Calculated properties

r²SCAN gives Cs<sub>2</sub>SrF<sub>4</sub> (I4/mmm) a bulk modulus B<sub>0</sub> of 34 GPa.
r2SCANh predicts that Zn2Sn2AsP3 (C2) has a calculated VBM–CBM gap of 1.52 eV.